{"compound": "Zr2Pt2S2Te5Se", "space_group": "Cm, No. 8", "method": "MS-PBEl", "remark": "doubtful: it includes the strain energy of another functional's geometry", "mixing energy relative to ZrPtSSe3 and ZrPtSTe3 in the Pm structure [meV/atom]": 23.30}